Computed values

When Zn$_{3}$GaSbTe$_{3}$ in Pmm2 (temperature: 300, grain: 50) is calculated with r2SCAN+rVV10, the c-axis phonon thermal conductivity κ$_{ph}$ at T = 300 K (Boltzmann transport equation, r²SCAN meta-GGA) is 12.13 W/m·K and the lattice thermal conductivity relative to bulk for a grain size of 50 nm at 300 K (dispersion-corrected r2SCAN) is 31 %.